{"compound": "HfTaNbN3", "space_group": "Imm2", "method": "DFT-PBEsol", "average volume per atom [Å^3/atom]": 10.8}
{"compound": "HfZrNbN3", "space_group": "Imm2", "system": "+0.8% biaxial strain in the (001) plane", "method": "rev-vdW-DF2", "average DOS within approximately ±0.2 eV of the Fermi level [states/eV per atom]": 0.318, "ΔE vs. the undeformed cell [meV/atom]": 2.228, "average in-plane stress (tensile positive) [GPa]": 3.843}
{"compound": "AuInO2", "space_group": "P4mm", "method": "PBE+D3(BJ)", "average volume per atom [Å^3/atom]": 14.1}
{"compound": "MnBr2", "space_group": "P-3m1", "system": "keeping the CoBr2 lattice", "method": "vdW-DF2", "net magnetic moment μ [μB/atom]": 1.67}
{"compound": "Mg2PCl", "space_group": "R3m", "method": "PBE+D3(BJ)", "incompressibility [GPa]": 34}
{"compound": "In2PSb", "space_group": "P3m1", "method": "DFT-PBEsol", "volumetric mass density [g/cm³]": 5.324, "average nearest-neighbor distance ⟨dNN⟩ [Å]": 2.621, "cell length a [Å]": 4.368, "lattice parameter c [Å]": 7.219, "⟨dNN⟩ (In site, 4-fold coordination) [Å]": 2.690}
{"compound": "In2NiF5", "space_group": "Cmcm", "method": "PBE+U", "E_f [eV/atom]": -2.15}
{"compound": "Hf2Mo2CN", "space_group": "Cmmm", "method": "DFT-PBEsol", "average DOS within approximately ±0.2 eV of the Fermi level [states/eV per atom]": 0.597}